According to r2SCAN+U, NaAlSiO4 [R3, No. 146] (NM calculation) has a mass per unit volume of 2.53 g/cm³. In experiments on NaAlSiO4 (nepheline, P63), the density is 2.623 g/cm³ (293 K).